Calculated properties

Sc8Ti9SnB36 (space group R-3m)
functional: r²SCAN
volume: 9.3 Å³ per atom

(0001)-oriented rhombohedral bismuth selenide surface
functional: r2SCAN+rVV10
surface energy: 0.15 J/m²

ZnGaSbTe (space group Pmn21)
functional: r²SCAN
electronic permittivity by r2SCAN: 10.85

SrInBi (space group P4/nmm)
functional: r2SCAN+rVV10
net moment: 0.00 μB per atom

MgPdTe (space group F-43m)
functional: r²SCAN
volume: 21.4 Å³ per atom

YRhGa3Ge (space group I4mm)
functional: r²SCAN
net moment: 0.00 μB per atom

Nb54S (space group P4/mmm), no spin
functional: r²SCAN
energy of formation: -0.02 eV per atom

ordered Sb2Se2.625S0.375 (space group P-1), P substitutional on S
functional: the study of a defect (r2SCAN+rVV10, against HSE06's band edges)
defect's formation energy in mid-gap, under the growth that favours it: 0.58 eV

CuIn2Se3Br (space group P1)
functional: r²SCAN
calculated band gap: 0.86 eV

Ti5FeSb2 (space group I4/mcm)
functional: r²SCAN
energy of formation: -0.44 eV per atom

(0001)-oriented YIr3 surface (space group R-3m)
functional: r²SCAN
work function: 2.99 eV

Li3AlSiO5 (space group Pna21)
functional: r²SCAN
bulk modulus: 90 GPa

takedaite (calcium orthoborate), neutral Ca-site vacancy, Ca-rich
functional: r²SCAN
defect formation energy: 10.07 eV

CdInAsTe (space group R3m)
functional: r2SCAN+rVV10
net moment: 0.00 μB per atom

BiO2 (space group C2/c)
functional: r²SCAN
shear modulus: 46 GPa
Young's modulus: 115 GPa

Y7RhV8O32 (space group I-4)
functional: r2SCANh
energy of formation: -3.06 eV per atom